Calculations on the reaction [C3H7O]* + Ru(EtCp)2 → EtCp* + [C3H7O]Ru(EtCp) (Ru(EtCp)2 = bis(ethylcyclopentadienyl)ruthenium) at a full inhibitor layer of isopropanol (bound by iPrOH → C3H7O* + ½ H2; 5.0 per nm²) on pristine TiN(100) (1.78 nm² supercell, gas pressure 10 Pa) with transition-state theory on optB88-vdW//r²SCAN+rVV10 (remark: not checked against measurements; from a constrained structure, not a true saddle; its electronic state is in doubt; the final products' energy is unknown; with estimated vibrations) yield a log₁₀ of the net reaction rate per surface site (s⁻¹) at 150 °C, side reactions ignored of -97.2, a log₁₀ of the net reaction rate per surface site (s⁻¹) at 250 °C, side reactions ignored of -78.8 and a log₁₀ of the net reaction rate per surface site (s⁻¹) at 350 °C, side reactions ignored of -66.3. Calculations on Mg(Ge) in alpha-GeSe with r²SCAN+rVV10 yield a QTAIM charge of the Mg atom with the defect in the 0 charge state of 1.65 e and a QTAIM charge of the Mg atom with the defect in the -2 charge state of 1.60 e. With r2SCAN meta-GGA, we obtain for Al on Cu's site at the top of the slip by 1/2[1-10] on (110) in Cu (space group Fm-3m) (remark: not checked against measurements) a segregation energy at the site closest to the fault plane (negative = bound) of 0.022 eV and an E_seg at the most stable site near the fault, negative for binding of -0.090 eV. With PBE0-D3(BJ) on r²SCAN+rVV10 geometries, we obtain for the reaction In-O + H2O → In-OH + H-O of one molecule with one In-O bond in In2O3 (amorphous) (attack at In 5-fold coordinated by O, leaving O 3-fold coordinated by In at 90° and 143° to the reacting bond, one 2.07 Å bond chosen for low TS and product energies) (remark: a learned potential made the glass; the attacked bond doesn't fully break; a higher saddle may lie on the way) a calculated transition-state band gap at Γ of 2.78 eV. With PBEsol on rescaled r²SCAN geometries, we obtain for a free-standing (100) nanofilm (thickness 1.73 nm) of Ir (space group Fm-3m) (d = 9 ML, current parallel to [001], T = 300 K) (remark: not checked against measurements) a width-normalized ballistic conductance of 37.1 G₀/nm, a ballistic conductance per unit area of 1.66 ×10¹⁵ S/m², a specific ballistic conductance (G/A) divided by its bulk value of 0.808 and a relative conductivity σ/σ_bulk (constant-τ approximation, same τ for both) of 0.661. Calculations on the reaction O-H* + HfCp2Me2 → O-Hf(C5H5)Me2* + CpH (HfCp2Me2 = bis(cyclopentadienyl)dimethylhafnium) on model native oxide of Mo: a-MoO3, 4.1 OH nm⁻² (1.46 nm² supercell, gas pressure 10 Pa) with transition-state theory on HSE06-D3(BJ)//r²SCAN+rVV10 (remark: r2SCAN+rVV10 missed its lab check on sticking probabilities; an upper limit; from a constrained structure, not a true saddle; one patch of a glass that a learned potential made; with estimated vibrations) yield a decadic logarithm of the rate coefficient in s⁻¹ for reaction out of the adsorbed state at 250 °C of -1.1. Calculations on CH2OH* → CH2* + OH* on Si-terminated CoSi2(111) with rev-vdW-DF2 (remark: not checked against measurements) yield a reaction energy for separately adsorbed reactants and products of -1.05 eV. Calculations on substitutional Al on the Sn site in freestanding 1T-SnS2 monolayer with HSE06 hybrid DFT (remark: not checked against measurements) yield a formation energy when neutral (from fcc Al and α-Sn) of -0.27 eV. Calculations on Zr(Al) in rhombohedral AlF3 (μi = μi(pure element) for every species) with r²SCAN with HSE06 band edges (remark: not checked against measurements) yield a defect formation enthalpy with the Fermi energy at midgap of -0.22 eV and a lowest-formation-energy charge state at midgap of 1 e. With HSE06 hybrid DFT, we obtain for O(i) in wurtzite GaN (in the q = -2 charge state) an O self-force constant along the softest principal axis of 14.1 eV/Å², an O self-force constant in the principal direction of intermediate stiffness of 22.0 eV/Å² and an on-site force constant of O along the stiffest direction of 22.0 eV/Å². Calculations on interstitial F at the coincidence interface of C54 TiSi2(001) with Si-terminated 3C-SiC(111) (one solute in every 0.59 nm², 3:7 surface cells coincident, 10.7° twist, SiC lattice strained by 1.6% and 1%, axes ordered from a (shortest) to c (longest)) with r2SCAN meta-GGA (remark: this method missed its lab check; an idealized interface, with no sites tried inside the SiC) yield a Rice-Wang strengthening energy per solute atom (positive = strengthening, negative = embrittling), solute remaining on the TiSi2 surface of -2.17 eV and a change in work of separation per unit area, solute on the TiSi2 fracture surface of -0.59 J/m2. With LAK on r²SCAN geometries, we obtain for Sb-doped 3C-SiC (F-43m) with 3.7% of the C sites substituted (1.8×10²¹ cm⁻³) (periodic dopants in the neutral charge state, lattice vectors of the r2SCAN-relaxed undoped host, spin-orbit effects omitted) (remark: the same calculation in HSE06 missed its lab check) an optical mass m_opt of the unperturbed host bands filled to the same electron concentration of 0.388 m0 and an unscreened plasma energy of the undoped host in the rigid-band approximation at the same electron concentration of 2.52 eV. Calculations on HF adsorbate on OCH3-modified α-cristobalite SiO2(101) (OCH3: 4.9 nm⁻²) (non-dissociative adsorption, θ = 0.61 nm⁻²) with RPBE-D3//r²SCAN+rVV10 (remark: not checked against measurements) yield an E_slab+ads − E_slab − E_ads,free of -0.44 eV. Calculations on ZrCuSiP (space group P4/nmm) (DFT-r2SCAN optimised crystal structure) with LAK + Boltzmann transport with a constant relaxation time (remark: the same calculation in r2SCAN missed its lab check on Hall coefficients for a constant mean free path; a component's sign depends on the scattering that is assumed; so anisotropic that a polycrystal's value can lie far from the mean) yield an ordinary RH at 295 K (H ∥ a, low-field limit, negative if electron-like) of -8.40 ×10⁻¹⁰ m³/C, a RH (ordinary, B → 0, B ∥ c, T = 295 K, negative if electron-like) of 3.56 ×10⁻¹⁰ m³/C and an ordinary RH at 295 K (low-field limit, directional average, negative if electron-like) of -4.42 ×10⁻¹⁰ m³/C. Calculations on splitting of chemisorbed SiClN(CH3)2 into adsorbed SiN(CH3)2 and a chlorine adatom on Si-terminated TaSi2(10-12) with optB88-vdW//rev-vdW-DF2 (remark: the same calculation in rev-vdW-DF2 missed its lab check) yield an Ea from the adsorbed reactant of 0.68 eV. Calculations on [In(H3SiO4)(H2O)5]2+ in water (octahedral, singlet, ligand bound by 1 O, protonated at O ×3; ligand, in any protonation state: silicate) with B3LYP-D4/C-PCM with no outer waters yield a bond distance R(In–O) to the ligand of 2.071 Å, a shortest In–Ow bond distance of 2.207 Å and a longest In–water bond distance of 2.243 Å. With HSE06 on r²SCAN+rVV10 geometries, we obtain for sphalerite-type AlN with Sc occupying 50% of the cation sublattice (relaxed lattice parameters and positions (zero stress), one Al24Sc24N48 SQS, no configurational averaging) (remark: not checked against measurements) a VBO vs. wurtzite phase, anion-site alignment of -0.63 eV and a conduction band edge position relative to the wurtzite conduction band edge, aligned at the anions of -0.33 eV. With ωB97M-V//ωB97X-D3(BJ), we obtain for gaseous TaCl2Br3 (name: tribromodichlorotantalum) (remark: not checked against measurements) a first vertical ionization energy of 10.31 eV, an adiabatic ionization potential with rearrangement of the cation of 9.41 eV, a vertical EA of 2.66 eV, an adiabatic electron affinity (EA_a) of 2.89 eV and a vertical electron detachment energy of the anion of 3.10 eV. Calculations on an O atom (bonded to 2 In and 2 Zn; 2.88 Å from the defect) at an O vacancy holding one H (charge +1; as H on metal; the missing O was bonded to 2 In and 2 Zn; nearest metals Zn at 1.8 Å, In at 2.2 Å, In at 2.4 Å, Zn at 2.6 Å and Zn at 3.0 Å) in indium zinc oxide (amorphous, 1 In per 3 Zn) with r2SCAN meta-GGA (remark: such values missed their lab check; a learned potential made the glass) yield a ¹⁷O quadrupolar coupling constant C_Q of 2.48 MHz and a ηQ of 0.55. With rev-vdW-DF2//r²SCAN+rVV10, we obtain for the reaction Ru(C6H6)(chd) → Ru(chd)* + C6H6* (Ru(C6H6)(chd) = (benzene)(1,3-cyclohexadiene)ruthenium) at a full inhibitor layer of butanethiol (bound by BuSH → C4H9S* + ½ H2; 5.7 per nm²) on bare Ru(0001) (1.57 nm² cell) (remark: not checked against measurements; a surface atom is drawn up, over an unknown barrier; the top may be a constrained point on the way into the layer) a ΔETS (vs. separated reactants) of 7.02 eV and a TS energy on the inhibited surface relative to that on the uninhibited surface, each at its best site of 9.58 eV. With r²SCAN-D4/SMD//B3LYP-D4 with no outer waters and a literature proton hydration energy, we obtain for the aqueous equilibrium [Ge(OH)2(H2O)] ⇌ [Ge(OH)3]⁻ + H⁺ (remark: the same calculation in ωB97M-V/SMD missed its lab check; the method's mean absolute error on like measurements is 4.0 log units) a pK_a at 25 °C of 5.9. Calculations on Mg on Hf's site in a stack of monoclinic HfO2(001) between Ti3AlC(001) electrodes (2.9 Å from the outermost electrode plane at interface 1, site bonded to 6 O, 7.5×10¹³ cm⁻²) with r2SCAN meta-GGA (remark: one site in one model; only its sign was checked against measurements) yield a change in the barrier to electrons at the gate electrode (positive when the effective work function goes up) of 0.29 eV. Calculations on the reaction SiMe3(OMe) → SiMe3* + OMe* (SiMe3(OMe) = methoxytrimethylsilane) on a-Al2O3 (7.2 OH/nm²) (1.11 nm² supercell) with r²SCAN+rVV10 (remark: one patch of a glass that a learned potential made; the slab has a lower form) yield a Bader charge on the reacting Al atom in the transition state of 2.60 e and a Bader charge on the reacting Si atom in the transition state of 3.01 e. Calculations on the reaction SiH3N(CH3)2* → N(CH3)2* + SiH3* on Si/Ti-terminated C54-TiSi2(131) (axes a < b < c) with optB88-vdW//rev-vdW-DF2 (remark: not checked against measurements) yield a reaction energy for separately adsorbed reactants and products of -0.54 eV.